With PET-OMat-S (machine-learned potential), we obtain for PbZnS2 [R-3m] a bulk modulus of 63 GPa. Calculations on ScAgSSe [R3m] with PBEsol yield an elastic Debye temperature of 242.1 K. Calculations on RbMgAsBr5Cl [P1] with HSE06 yield a highest zone-centre vibration of the computed cell of 283.1 cm⁻¹ and an energy of mixing from RbMgAsCl6 and RbMgAsBr6 in the P312 structure of -0.194 meV/atom. With PET-MAD-S 1.6 (machine-learned potential), we obtain for Ta4W2Ru3 [P-3m1] (remark: without LO-TO splitting) a highest zone-center phonon frequency of 191 cm⁻¹.